Simulation summary

We ran r²SCAN on Al2CO [Ima2] and found that its calculated band gap is 0.24 eV.
When Ru_Mo in MoN2V [P-6m2] (1 of 8 replaced) is calculated with GGA-PBEsol (remark: doubtful: the average over energy may be far from the value at the Fermi level itself, and can even change the other way), the electronic density of states near the Fermi level (within about 0.4 eV) is 0.500 states/eV per atom.
We ran GGA-PBE on FLi and found that its unit-cell edge length a is 4.060 Å. In experiments on it, a = 4.02 Å (sodium chloride structure, 298 K).
When neutral Zr_i in CInZr2 MAX phase [P6_3/mmc] (32-atom simulation cell, with respect to the elemental phases) is calculated with GGA-PBE (remark: doubtful: it includes the strain energy of another functional's geometry), the defect formation energy is 4.71 eV.
When the rhombohedral AlBiO3 (11-20) surface (thickness t = 10.7 Å) is calculated with HSE06@PBE, the calculated band gap is 3.30 eV.
We ran LAK on the GeTeZr (100) surface [P4/nmm] (thickness t = 11.6 Å) (remark: doubtful: it includes the strain energy of another functional's geometry) and found that its surface formation energy is 1.02 J/m^2.
We ran GGA-PBEsol on the BiNa (110) surface [P4/mmm] (thickness t = 9.6 Å) and found that its vacuum work function is 3.10 eV.
We ran PBE+D3 on the MgTe (001) surface [Fm-3m] (thickness t = 14.9 Å) and found that its calculated band gap is 0.48 eV. Measurements on bulk MgTe (phase not stated) find a band gap of 3.49 eV.
When the (11-20) surface of Y2ScAlO6 [P-6m2] (7.0 Å film) is calculated with HSE03, the calculated direct gap Eg,dir is 4.337 eV.
When the (100) surface of ZrTa2 [I4/mmm] (8.4 Å film) is calculated with LDA, the vacuum work function is 3.75 eV.
When the Ag4O4W (110) surface [I4/mmm] (thickness t = 9.9 Å) is calculated with HSE06@PBE, the calculated band gap is 1.13 eV.
We ran PET-MAD-S 1.6 (machine-learned potential) on In3W [Fm-3m] and found that its maximum zone-centre vibrational frequency of the computational cell is 128.1 1/cm.